With r2SCAN, we obtain for HfZrTa2Ge2 [I4mm] (+1% uniaxial strain along [110], other dimensions held) (remark: without LO-TO splitting) a top zone-centre optical mode of 240 cm-1. Calculations on As2CuGa3Se2 [P-4m2, #115] (pressure: 3 GPa) with HSE06 (remark: without LO-TO splitting) yield a top zone-centre optical mode of 293 cm-1. Calculations on ordered Ga0.25Al0.75As0.25Sb0.75 [P3m1, #156] with MACE-MPA-0 (machine-learned potential) (remark: without LO-TO splitting) yield a top zone-centre optical mode of 317 cm-1. Calculations on Co2InTa [Fm-3m, #225] (in the unit cell of TaRu2In) with PBEsol (remark: without LO-TO splitting) yield a top zone-centre optical mode of 173 cm-1. With r2SCAN, we obtain for ordered GaP0.4As0.4Sb0.2 [R3m, #160] (+1% (10-10) biaxial strain, out-of-plane dimension fixed) (remark: without LO-TO splitting) a top zone-centre optical mode of 359 cm-1. With r2SCAN, we obtain for Cd5Sn3Se8 [R-3m] (remark: without LO-TO splitting) a top zone-centre optical mode of 155 cm-1. Calculations on KLuO2 [P63/mmc, #194] with PBEsol (remark: without LO-TO splitting) yield a top zone-centre optical mode of 499 cm-1. Calculations on Ir5Al4Ge [P4/mmm] (-1% uniaxial strain along [110]) with PBEsol (remark: doubtful: the k-mesh, or the interpolation on it, may be too coarse; without LO-TO splitting) yield a top zone-centre optical mode of 427 cm-1. Calculations on ordered SrGaAlTe0.5S3.5 [Cm, #8] ([100] axis strained uniaxially by +2.4%) with r2SCAN (remark: without LO-TO splitting) yield a top zone-centre optical mode of 464 cm-1. Calculations on NbPd8V [Cmmm, #65] with PET-OMat-S (machine-learned potential) (remark: without LO-TO splitting) yield a top zone-centre optical mode of 239 cm-1. Calculations on AsCaSc [P4/nmm, #129] with PBEsol (remark: without LO-TO splitting) yield a top zone-centre optical mode of 267 cm-1. With HSE06, we obtain for yttrium digermanate [C2/m, #12] ((001) plane strained biaxially by +1%) (remark: without LO-TO splitting) a top zone-centre optical mode of 966 cm-1. With HSE06, we obtain for BaO4Pb3 [I4mm, #107] (in the unit cell of SrPb3O4) (remark: without LO-TO splitting) a top zone-centre optical mode of 486 cm-1. Calculations on CaCu4In [F-43m, #216] ([001] axis strained uniaxially by -0.75%) with HSE03 (remark: without LO-TO splitting) yield a top zone-centre optical mode of 234 cm-1. With PBEsol, we obtain for Au2HfMg [Fm-3m, #225] (in the unit cell of MgHfPd2) (remark: without LO-TO splitting) a top zone-centre optical mode of 279 cm-1. With r2SCAN, we obtain for KLuSe2 [P-3m1, #164] (+2% (10-10) biaxial strain, out-of-plane dimension fixed) (remark: without LO-TO splitting) a top zone-centre optical mode of 179 cm-1.